InGaZnO4 (P2/m, monoclinic), Mg–vacancy complex (Mg_Zn–V_Zn), Ga and Zn ordered in rows, charge -1, spin 1/2, about C1 symmetry, nucleus: Ga with 5 O at 1.87 to 2.15 Å, 1.89 Å from the atom with the most spin by DD-PBE0 on HSE06 geometries (remark: this charge is never the stable one; the isotropic part lacks core polarization) -> isotropic ⁶⁹Ga hyperfine coupling a -95.6 MHz, axial ⁶⁹Ga hyperfine coupling b (A∥ = a + 2b) -1.05 MHz
a-SiO2 slab with 4.1 surface OH per nm², tetrakis(dimethylamido)hafnium adsorbed on a full inhibitor layer of 1,3-dimethylimidazol-2-ylidene (bound by IMe + H* → C5H9N2*; 0.7 per nm²), 1.45 nm² cell by transition-state theory on ωB97M-V//r2SCAN+rVV10 (remark: not checked against measurements; one patch of a glass that a learned potential made; the slab has a lower form; with estimated vibrations) -> Arrhenius activation energy of molecular desorption (250 °C) 1.35 eV, log10 of the rate constant of molecular desorption in s⁻¹ (150 °C) 6.1, log10 of the rate constant of molecular desorption in s⁻¹ (250 °C) 9.2, log10 of the rate constant of molecular desorption in s⁻¹ (350 °C) 11.3
CoSi2(001)/Pca2_1-HfO2(001)/CoSi2(001) junction in short circuit with Si termination of both electrodes, 8 cation planes thick, fluorite-type CoSi2 strained to fit the film, abrupt single-domain model, polarization counted from cubic fluorite by LDA on r2SCAN+rVV10 geometries (remark: the same calculation in r2SCAN+rVV10 missed its lab check; the electrode is strained by up to 5.6%; includes any change in the interface's bonding) -> change in the electron barrier on polarization switching (pointing away from the electrode minus toward it) 0.07 eV
H/Ge(100)-(2×1) at 1 ML coverage (one H on each dimerized Ge), band of the rock of CH3 bonded to N (the highest in wavenumber of 3 such; one mode per cell) at the reacting site after the step Ge-H* + SiMe3(NMe2) → Ge-NMe2* + SiHMe3, 1.3 nm² cell by rev-vdW-DF2 (remark: not checked against measurements; the product may have lower forms) -> infrared intensity (per cell, field normal to the surface) 0.8 km/mol
gas-phase dissociation HfCpH3 → HfH3 + Cp by PBE0-D3(BJ)//ωB97X-D3(BJ) (remark: not checked against measurements) -> bond dissociation energy at 0 K 4.87 eV
c-Si, Ge–Si complex (Ge_Si–Si_i), charge 0, Cs symmetry by RPBE at r2SCAN's lattice -> bond length Si-Si (the shortest at the defect, 64-site cell, one k-point) 2.316 Å
monoclinic ZrO2 (P21/c, monoclinic), Re at the Zr position (Re_Zr), net spin 0 μB at charge +3 and 1 μB at charge +2 by DD-r2SCAN (remark: such values missed their lab check) -> vertical emission energy if radiative (electron capture at charge +3) 3.37 eV, vertical photoionization energy (electron release from charge +2) 5.21 eV
electron-attachment-induced cleavage of vapor-phase AsH2I into neutral AsHI and the atomic hydrogen anion by B2GP-PLYP-D3(BJ)//ωB97X-D3(BJ) (remark: not checked against measurements) -> thermochemical threshold energy at 0 K 2.32 eV
wurtzite AlN with In on 41.7% of the cation sites, stress-free, one quasi-random Al28In20N48 cell, uniform polarization reversal through the layered hexagonal structure by PBEsol (remark: not checked against measurements) -> switching barrier 321.3 meV per formula unit, energy of the reversed state relative to the start, with the dopants left in place -1.2 meV per formula unit, spontaneous polarization (half the charge switched along c) 123.3 μC/cm²
zinc-blende InP (F-43m, cubic), S at the P position (S_P), charge +1, no free-carrier scattering, 1e20 defects/cm³ by HSE06 (partly with r2SCAN force constants) + T-matrix and Boltzmann transport (remark: the same calculation in r2SCAN missed its lab check on dopants that give free carriers; the defect's scattering is probably a little low) -> lattice thermal conductivity at 200 K 75.2 W/(m K), lattice thermal conductivity at 400 K 36.8 W/(m K), lattice thermal conductivity at 600 K 23.2 W/(m K)
amorphous Si3N4 with 4.3 NH2 and 4.3 NH per nm², reaction C2H5S2* + H* → ethanedithiol at a full inhibitor layer of 1,2-ethanedithiol (bound by ethanedithiol + NH2* → C2H5S2* + NH3; 3.4 per nm²), 1.16 nm² cell by transition-state theory on optB88-vdW//r2SCAN+rVV10 (remark: r2SCAN+rVV10 missed its lab check on layers' densities and losses; a lower path may exist; its edge-sharing tetrahedra may be unusually reactive; one patch of a glass that a learned potential made; the products lie above the transition state; the reference surface relaxed to a lower form; the slab has a lower form; with estimated vibrations) -> log10 of the rate constant of the forward reaction in s⁻¹ (250 °C) -8.6
gas-phase dissociative ionization e⁻ + GeEtCl2 → GeEtCl + Cl⁺ + 2 e⁻ by CCSD(T)//ωB97X-D3(BJ) (remark: not checked against measurements) -> thermochemical threshold energy at 0 K 15.53 eV
gas-phase ion-pair formation e⁻ + Mg(NMe2)(OH) → Mg(OH)⁺ + NMe2⁻ + e⁻ by ωB97M-V//ωB97X-D3(BJ) (remark: not checked against measurements) -> thermochemical threshold energy at 0 K 9.76 eV
SiCl2OCH3* → CH3O* + SiCl2* on Si-terminated TaSi2(10-12) by RPBE//rev-vdW-DF2 (remark: not checked against measurements) -> reaction energy (each species adsorbed separately) 0.34 eV
TaRh2 (Pnma, orthorhombic), r2SCAN structure, axes b < a < c by PBEsol -> ballistic conductance per area (across the (001) plane) 0.376 ×10¹⁵ S/m², ballistic conductance per area (across the (100) plane) 0.278 ×10¹⁵ S/m², ballistic conductance per area (across the (010) plane) 0.316 ×10¹⁵ S/m², ballistic conductance per area (across the (110) plane) 0.297 ×10¹⁵ S/m², ballistic conductance per area (across the (101) plane) 0.307 ×10¹⁵ S/m², ballistic conductance per area (across the (011) plane) 0.322 ×10¹⁵ S/m²
fluorinated monoclinic HfO2(-111), with 18.3 F per nm², ligand transfer F* + AlCl(CH3)2 → CH3* + AlFCl(CH3), which hands CH3 to a top Hf atom (originally bonded to 5 F and 3 O; already with 1 CH3 in place of as many F), 1.31 nm² cell by r2SCAN+rVV10 (remark: not checked against measurements; a surface atom is also pulled from its site; the product has a lower form; the starting surface has a lower form; the surface is metastable, as it has a lower form) -> reaction energy (from the separated reactants to the separated products) 1.34 eV, desorption energy of the gaseous product 2.37 eV
the gas-phase dissociative ionization e⁻ + GaMe2Cl → GaMe2⁺ + Cl + 2 e⁻ by PBE0-D3(BJ)//ωB97X-D3(BJ) (remark: not checked against measurements) -> thermochemical threshold energy at 0 K 10.57 eV
ionizing collision of an electron with a free SiClBrI2 molecule producing SiClI2 + Br⁺ + 2e by CCSD(T)//ωB97X-D3(BJ) (remark: not checked against measurements) -> thermochemical threshold energy at 0 K 15.33 eV
H-covered Si(001)-2×1, reaction H* + H* → H2(g) (recombinative desorption) at facing atoms of two dimer rows (Si-H and Ge-H), 2.36 nm² cell by r2SCAN+rVV10 (remark: not checked against measurements) -> reaction energy (to the separated products) 2.06 eV
added Mg atom in a-InGaZnO4, charge +2, mean over cells' lowest sites by r²SCAN (remark: this method missed its lab check; a learned potential made the glass) -> distance from Mg to its nearest atom 1.98 Å
non-crystalline In–Ga–Zn oxide with [In]:[Ga]:[Zn] = 2:2:1, In atom (bonded to 6 O; to 5 O without the defect; 2.64 Å from the defect) at interstitial H (charge -1; as a hydroxyl; nearest metals Ga at 2.4 Å, In at 2.6 Å, In at 2.6 Å, In at 2.6 Å and In at 2.9 Å) by r²SCAN (remark: not checked against measurements; a learned potential made the glass; it may ionize in a larger cell; metals trap two of the electrons, and in HSE06 such forms are almost never as stable as charge +1; without the cell's charged background, about 0.2 eV higher per unit of positive charge; with the core hole its sign may differ) -> initial-state In 1s binding-energy shift (relative to its element's mean in the defect-free film) -0.22 eV, initial-state In 1s binding-energy shift (relative to the same atom without the defect) -0.56 eV
gas-phase ion-pair formation e⁻ + InMe2(NMe3) → InMe2⁻ + NMe3⁺ + e⁻ by PBE0-D3(BJ)//ωB97X-D3(BJ) (remark: not checked against measurements) -> thermochemical threshold energy at 0 K 7.04 eV
wurtzite GaN (P63mc), P on N's site, charge 0, atom: Ga with 3 N at 1.94 Å and 1 P at 2.20 Å, 2.2 Å from the defect by HSE06 ΔSCF on r2SCAN geometries (remark: such values missed their lab check, which had only other elements) -> core-level Ga 2p binding-energy shift (relative to the perfect crystal) -0.14 eV
vitreous HfSiO4, reaction Hf-O + H2 → Hf-H + H-O of one molecule with one Hf-O bond, at one 2.07 Å bond picked as typical, with the attacked Hf bonded to 6 O, and the leaving O to 1 Si and 2 Hf at angles of 100° and 141° to the bond by PBE0-D3(BJ) on r2SCAN+rVV10 geometries (remark: the same calculation in r2SCAN+rVV10 missed its lab check on reaction energies; a learned potential made the glass; other bonds change too; the search is unsure in glasses with a metal; the attacked bond doesn't fully break) -> reaction energy (from the free gas and the empty glass, negative if favourable) 1.29 eV
gas-phase dissociative electron attachment e⁻ + Rh(MeCp)(cod) → Rh(cod)⁻ + MeCp, cod: 1,5-cyclooctadiene by r2SCAN-D4//ωB97X-D3(BJ) (remark: not checked against measurements; a ground state's spin is unsure) -> thermochemical threshold energy at 0 K 3.74 eV
non-crystalline In–Ga–Zn oxide with [In]:[Ga]:[Zn] = 1:1:4, O atom (bonded to 2 In, 1 Ga and 1 Zn; 3.93 Å from the defect) at an O vacancy holding two H (charge 0; as two H on metals; the missing O was bonded to 1 In and 3 Zn; nearest metals Zn at 1.9 Å, Zn at 2.1 Å, Zn at 2.3 Å, In at 2.6 Å and Zn at 3.1 Å) by r²SCAN (remark: such values missed their lab check; a learned potential made the glass) -> quadrupole coupling C_Q of ¹⁷O 3.76 MHz, field-gradient asymmetry η 0.19
isolated Rb⁰–Tc⁰ atom pair, lowest electronic state found, relative to the separate atoms by scalar-relativistic r2SCAN (remark: not checked against measurements; r2SCAN's free Tc atom has a configuration that isn't the lowest in CCSD(T)) -> interaction energy (2.8 Å apart) -0.539 eV
silicon-doped Hf0.5Zr0.5O2, monoclinic P21/c polymorph, 18.8% cation-site doping, stress-free, one quasi-random Hf13Zr13Si6O64 cell by HSE06 on r2SCAN+rVV10 geometries (remark: not checked against measurements; the monoclinic phase is strongly distorted) -> theoretical band gap (counting any defect levels) 5.44 eV
isolated N⁰–Y⁰ atom pair, lowest electronic state found, classical scattering by the repulsive part of the potential, by centre-of-mass energy by scalar-relativistic ωB97M-V (remark: not checked against measurements) -> momentum-transfer cross section (at 100 eV) 2.53 Å², momentum-transfer cross section (at 300 eV) 1.54 Å², momentum-transfer cross section (at 1000 eV) 0.724 Å², momentum-transfer cross section (at 3000 eV) 0.318 Å²
an isolated pair of neutral Li and Cr atoms, lowest electronic state found, relative to the separate atoms by scalar-relativistic CCSD(T) (remark: not checked against measurements) -> interaction energy (0.7 Å apart) 68.57 eV, interaction energy (0.8 Å apart) 42.62 eV, interaction energy (0.9 Å apart) 26.68 eV, interaction energy (1 Å apart) 17.19 eV, interaction energy (1.1 Å apart) 11.67 eV, interaction energy (1.2 Å apart) 8.206 eV
electron-attachment-induced cleavage of vapor-phase ZrF3Cl into neutral ZrF2Cl and the atomic fluorine anion by CCSD(T)//ωB97X-D3(BJ) (remark: not checked against measurements) -> thermochemical threshold energy at 0 K 3.32 eV
YPdSi (Pmmn, orthorhombic), r2SCAN structure, axes a < c < b by PBEsol -> ballistic conductance per area (across the (111) plane) 0.337 ×10¹⁵ S/m²